gaseous HfCl3(OSiH3), name: trichloro(siloxo)hafnium
functional: ωB97M-V//ωB97X-D3(BJ)
remark: not checked against measurements
first vertical ionization energy: 11.61 eV
IP_ad: 10.86 eV
electron affinity (adiabatic): 0.87 eV
vertical detachment energy of the anion: 2.30 eV

gaseous RuOF, name: fluorooxoruthenium
functional: ωB97M-V//ωB97X-D3(BJ)
remark: not checked against measurements; a ground state's spin is unsure
first vertical ionization energy: 9.25 eV
IP_ad: 9.12 eV
vertical electron affinity: 1.82 eV
electron affinity (adiabatic): 1.93 eV
vertical detachment energy of the anion: 2.80 eV

gaseous WPhCl5, name: pentachloro(phenyl)tungsten
functional: ωB97M-V//ωB97X-D3(BJ)
remark: not checked against measurements
first vertical ionization energy: 9.09 eV
IP_ad: 8.65 eV

gaseous SiH(NEt2), name: (diethylamido)hydridosilicon
functional: CCSD(T)//ωB97X-D3(BJ)
remark: not checked against measurements
first vertical ionization energy: 8.31 eV
IP_ad: 7.87 eV